Relaxed structures from a DFT study of the reaction AlCH3(g) + H* → AlH(CH3)* (insertion in a surface bond) at a surface N atom on H-covered InN(000-1)

They can include metastable forms and reference structures, such as a clean host or a free molecule. Learned potentials proposed many of the starting structures, and made any amorphous part.

A slab (AlCH30In48N51), relaxed in r2SCAN+rVV10 with the first 45 atoms held:
131
Lattice="12.2549 0 0 -6.1275 10.6131 0 0 0 30" pbc="T T F"
H 3.659 0.852 6
H 9.687 2.743 6
H -1.092 3.481 6
H -2.468 4.389 6
H 3.56 6.281 6
H 5.036 7.019 6
H 3.659 7.927 6
H -2.567 9.818 6
H -1.092 10.556 6
N 4.085 0 6.337
N -2.042 3.538 6.337
N 4.085 7.075 6.337
H 10.213 0 6.707
H 1.021 1.769 6.707
H 7.149 1.769 6.707
H 4.085 3.538 6.707
H 1.021 5.307 6.707
H 7.149 5.307 6.707
H -2.043 7.075 6.707
H -5.106 8.844 6.707
H 1.021 8.844 6.707
In 4.085 0 8.457
In 10.213 0 8.457
In 1.021 1.769 8.457
In 7.149 1.769 8.457
In -2.042 3.538 8.457
In 4.085 3.538 8.457
In 1.021 5.307 8.457
In 7.149 5.307 8.457
In -2.043 7.075 8.457
In 4.085 7.075 8.457
In -5.106 8.844 8.457
In 1.021 8.844 8.457
N 2.042 0 9.145
N 8.17 0 9.145
N -1.021 1.769 9.145
N 5.106 1.769 9.145
N 2.042 3.538 9.145
N 8.17 3.538 9.145
N -1.021 5.307 9.145
N 5.106 5.307 9.145
N -4.085 7.075 9.145
N 2.042 7.075 9.145
N -1.021 8.844 9.145
N 5.106 8.844 9.145
In 8.17 0.002 11.291
In -1.019 1.773 11.303
In 5.102 1.762 11.301
In 2.044 3.539 11.291
In 8.179 3.539 11.301
In -1.019 5.304 11.303
In 5.102 5.315 11.301
In -4.085 7.076 11.291
In 2.045 7.08 11.303
In -1.025 8.845 11.303
In 5.103 8.845 11.303
In -4.082 10.611 11.303
N 10.213 0.005 12.015
N 1.025 1.768 12.015
N 7.146 1.775 12.01
N -2.038 3.539 12.021
N 4.092 3.539 12.01
N 1.025 5.309 12.015
N 7.146 5.302 12.01
N -2.042 7.073 12.015
N 4.084 7.08 12.021
N 1.019 8.847 12.015
N 7.146 8.843 12.015
N -2.044 10.611 12.022
In 7.14 1.783 14.149
In 4.102 3.537 14.149
In 7.139 5.29 14.149
In 10.226 0.015 14.162
In 1.027 1.748 14.162
In -2.008 3.537 14.166
In 1.027 5.326 14.162
In -2.029 7.059 14.162
In 4.067 7.105 14.166
In 1 8.84 14.162
In 7.128 8.848 14.163
In -2.061 10.582 14.166
N 8.158 0.019 14.884
N -1.003 1.765 14.911
N 5.103 1.762 14.894
N 2.065 3.537 14.883
N 8.175 3.536 14.895
N -1.003 5.308 14.911
N 5.102 5.311 14.894
N 2.03 7.09 14.911
N 8.158 7.054 14.884
N -1.029 8.825 14.911
N 5.098 8.861 14.911
N -4.098 10.597 14.911
In 8.151 0.036 16.987
In 4.963 1.52 16.995
In 2.084 3.54 16.987
In 8.459 3.539 16.995
In 4.963 5.559 16.994
In 8.152 7.044 16.987
In -0.985 1.841 17.071
In -0.985 5.238 17.072
In 2.086 7.143 17.071
In 5.028 8.842 17.072
In -1.099 8.851 17.072
In -4.041 10.55 17.072
N 10.173 0.073 17.722
N 1.104 1.771 17.722
N 1.103 5.309 17.721
N -2.081 7.006 17.722
N 7.108 8.776 17.723
N 0.981 8.917 17.722
N 7.011 2.005 17.894
N -1.932 3.539 17.863
N 4.356 3.538 17.894
N 7.013 5.072 17.895
N 4.031 7.172 17.863
N -2.097 10.52 17.863
H 10.153 0.061 18.745
H 1.103 1.795 18.745
Al 6.127 3.54 18.706
H 1.103 5.285 18.744
H -2.102 7.018 18.746
H 7.128 8.764 18.746
H 1.003 8.928 18.745
H 7.262 1.563 18.789
H 3.848 3.536 18.789
H 7.267 5.514 18.789
C 6.129 3.546 20.652
H 5.633 2.661 21.063
H 7.145 3.561 21.059
H 5.609 4.421 21.056

A slab (AlCH30In48N51), relaxed in r2SCAN+rVV10 with the first 45 atoms held:
131
Lattice="12.2549 0 0 -6.1275 10.6131 0 0 0 30" pbc="T T F"
H 3.659 0.852 6
H 9.687 2.743 6
H -1.092 3.481 6
H -2.468 4.389 6
H 3.56 6.281 6
H 5.036 7.019 6
H 3.659 7.927 6
H -2.567 9.818 6
H -1.092 10.556 6
N 4.085 0 6.337
N -2.042 3.538 6.337
N 4.085 7.075 6.337
H 10.213 0 6.707
H 1.021 1.769 6.707
H 7.149 1.769 6.707
H 4.085 3.538 6.707
H 1.021 5.307 6.707
H 7.149 5.307 6.707
H -2.043 7.075 6.707
H -5.106 8.844 6.707
H 1.021 8.844 6.707
In 4.085 0 8.457
In 10.213 0 8.457
In 1.021 1.769 8.457
In 7.149 1.769 8.457
In -2.042 3.538 8.457
In 4.085 3.538 8.457
In 1.021 5.307 8.457
In 7.149 5.307 8.457
In -2.043 7.075 8.457
In 4.085 7.075 8.457
In -5.106 8.844 8.457
In 1.021 8.844 8.457
N 2.042 0 9.145
N 8.17 0 9.145
N -1.021 1.769 9.145
N 5.106 1.769 9.145
N 2.042 3.538 9.145
N 8.17 3.538 9.145
N -1.021 5.307 9.145
N 5.106 5.307 9.145
N -4.085 7.075 9.145
N 2.042 7.075 9.145
N -1.021 8.844 9.145
N 5.106 8.844 9.145
In 2.045 0 11.303
In 8.17 0 11.291
In -1.027 1.776 11.307
In 5.105 1.766 11.303
In 2.043 3.538 11.29
In 8.178 3.538 11.308
In -1.025 5.299 11.308
In 5.103 5.313 11.308
In 2.051 7.075 11.307
In 8.169 7.074 11.289
In -1.023 8.848 11.303
In 5.101 8.837 11.307
N 4.085 0 12.014
N 10.213 0 12.001
N 1.021 1.768 12
N 7.147 1.77 12.007
N -2.043 3.538 12.031
N 4.087 3.536 12.006
N 1.021 5.307 12.002
N 7.149 5.306 12.003
N -2.041 7.077 12.003
N 4.085 7.075 12.029
N -5.106 8.845 12.001
N 1.019 8.843 12.004
In 1.012 1.768 14.149
In 7.14 8.845 14.15
In 4.083 0.003 14.16
In 10.226 0 14.153
In 7.152 1.778 14.157
In -2.043 3.539 14.194
In 4.091 3.542 14.156
In 1.016 5.318 14.154
In 7.144 5.294 14.156
In -2.037 7.072 14.152
In 4.085 7.074 14.193
In 1.025 8.836 14.153
N 2.04 0.001 14.867
N 8.173 -0.001 14.867
N -1.014 1.76 14.88
N 5.105 1.766 14.883
N 2.041 3.538 14.87
N 8.159 3.537 14.884
N -1.016 5.321 14.88
N 5.113 5.294 14.88
N -4.084 7.075 14.871
N 2.03 7.076 14.88
N -1.023 8.849 14.877
N 5.113 8.853 14.878
In 8.183 -0.001 17
In 5.115 1.759 17.021
In 11.191 1.838 17.048
In 2.039 3.541 17.001
In -1.056 5.237 17.046
In 5.071 5.378 17.049
In 2.128 7.067 17.049
In 8.166 7.069 17.002
In 5.059 8.772 17.046
In -1.025 8.861 17.009
In -4.068 10.601 17.005
In 8.26 3.543 17.056
N 1.024 1.759 17.676
N 7.163 1.772 17.659
N 4.086 3.538 17.668
N 1.019 5.31 17.678
N 7.148 5.301 17.68
N -2.039 7.079 17.68
N 1.024 8.838 17.663
N 7.141 8.842 17.67
N 4.098 10.612 17.676
N 4.082 0.007 17.766
N -2.033 3.541 17.752
N 4.087 7.072 17.75
H 7.115 1.728 18.681
H 1.027 1.767 18.698
H 4.091 3.515 18.69
H 1.029 5.293 18.7
H 7.154 5.318 18.701
H -2.049 7.075 18.702
H -5.103 8.842 18.691
H 1.012 8.876 18.685
H 4.074 10.611 18.698
Al 4.294 0.115 19.606
H -3.449 8.835 20.23
H -4.301 10.388 20.305
C -3.36 9.879 20.564
H -3.282 9.872 21.653

A slab (AlCH30In48N51), relaxed in r2SCAN+rVV10 with the first 45 atoms held:
131
Lattice="12.2549 0 0 -6.1275 10.6131 0 0 0 30" pbc="T T F"
H 3.659 0.852 6
H 9.687 2.743 6
H -1.092 3.481 6
H -2.468 4.389 6
H 3.56 6.281 6
H 5.036 7.019 6
H 3.659 7.927 6
H -2.567 9.818 6
H -1.092 10.556 6
N 4.085 0 6.337
N -2.042 3.538 6.337
N 4.085 7.075 6.337
H 10.213 0 6.707
H 1.021 1.769 6.707
H 7.149 1.769 6.707
H 4.085 3.538 6.707
H 1.021 5.307 6.707
H 7.149 5.307 6.707
H -2.043 7.075 6.707
H -5.106 8.844 6.707
H 1.021 8.844 6.707
In 4.085 0 8.457
In 10.213 0 8.457
In 1.021 1.769 8.457
In 7.149 1.769 8.457
In -2.042 3.538 8.457
In 4.085 3.538 8.457
In 1.021 5.307 8.457
In 7.149 5.307 8.457
In -2.043 7.075 8.457
In 4.085 7.075 8.457
In -5.106 8.844 8.457
In 1.021 8.844 8.457
N 2.042 0 9.145
N 8.17 0 9.145
N -1.021 1.769 9.145
N 5.106 1.769 9.145
N 2.042 3.538 9.145
N 8.17 3.538 9.145
N -1.021 5.307 9.145
N 5.106 5.307 9.145
N -4.085 7.075 9.145
N 2.042 7.075 9.145
N -1.021 8.844 9.145
N 5.106 8.844 9.145
In 2.049 -0.001 11.308
In -1.026 1.775 11.308
In 5.103 1.761 11.306
In 2.04 3.538 11.29
In 8.179 3.537 11.307
In -1.026 5.301 11.308
In 5.103 5.314 11.306
In -4.084 7.078 11.291
In 2.049 7.076 11.307
In 5.103 8.839 11.306
In -1.025 8.851 11.308
In 2.044 10.612 11.291
N 4.085 0 12.026
N 1.021 1.767 11.999
N 7.149 1.769 11.998
N -2.041 3.538 12.027
N 4.086 3.537 11.991
N 1.021 5.309 11.999
N 7.15 5.307 11.995
N -2.041 7.077 12.003
N 4.084 7.077 12.023
N -5.108 8.846 12.004
N 1.02 8.844 12.004
N 4.086 10.612 12.003
In 7.147 1.778 14.15
In 4.092 3.536 14.14
In 7.151 5.298 14.146
In 4.083 -0.001 14.189
In 1.014 1.756 14.152
In -2.04 3.537 14.191
In 1.014 5.319 14.152
In -2.03 7.079 14.156
In 4.082 7.079 14.183
In 1.014 8.835 14.157
In 7.141 8.854 14.158
In 4.097 10.61 14.157
N 2.042 3.537 14.849
N 5.112 5.296 14.849
N 2.032 -0.001 14.879
N 8.17 0 14.862
N 5.111 1.782 14.863
N 11.239 1.757 14.875
N 8.161 3.538 14.871
N -1.016 5.318 14.874
N -4.084 7.076 14.862
N 2.033 7.076 14.878
N -1.017 8.84 14.884
N 5.11 8.848 14.887
In 2.12 0.003 17.047
In 8.171 0 16.991
In 5.066 1.727 17.023
In -1.058 1.834 17.043
In 2.049 3.537 16.978
In 8.254 3.537 17.038
In -1.058 5.241 17.042
In 5.073 5.354 17.003
In -4.082 7.077 16.992
In 2.121 7.07 17.046
In 5.063 8.758 17.056
In -1.062 8.929 17.053
N 1.021 1.769 17.66
N 7.144 1.774 17.657
N -2.04 3.537 17.739
N 4.075 3.544 17.743
N 1.02 5.306 17.659
N 7.145 5.302 17.651
N -2.035 7.083 17.668
N -5.108 8.847 17.671
N 1.022 8.84 17.671
N 4.091 10.605 17.669
N 4.088 0.029 17.755
N 4.089 7.041 17.757
H 10.196 -0.001 18.691
H 1.039 1.815 18.681
H 7.146 1.756 18.678
H 1.039 5.259 18.679
H 7.136 5.317 18.672
H -2.057 7.076 18.69
H -5.092 8.829 18.693
H 1.035 8.859 18.692
Al 4.004 3.624 19.544
H 6.528 3.534 20.125
H 2.553 3.609 20.214
C 5.597 3.734 20.662
H 5.683 4.739 21.092
H 5.546 3.043 21.509
